Simulation summary

When Cd(SeH)Br (C2/m) is calculated with r2SCAN+rVV10, the formation energy is -0.54 eV per atom.
We ran r²SCAN on Tm6RuO12 (R-3) and found that its formation energy is -3.38 eV per atom.
When Sr2CaWO6 (Pmmn) is calculated with r²SCAN, the formation energy is -2.99 eV per atom.
We ran r2SCAN+U on LiV3O6 (P1) and found that its formation energy is -2.47 eV per atom.
We ran r2SCAN+U on KV(CO3)(PO4) (P21) and found that its formation energy is -2.24 eV per atom.
When Tl3PaSb3S8 (R-3m) is calculated with r2SCAN+rVV10, the formation energy is -0.67 eV per atom.
When Rb2NaCrCl6 (Fm-3m) is calculated with r2SCAN+U+rVV10, the formation energy is -1.94 eV per atom.
When Sc4Ag3Zn (P4/mmm) is calculated with r²SCAN, the formation energy is -0.30 eV per atom.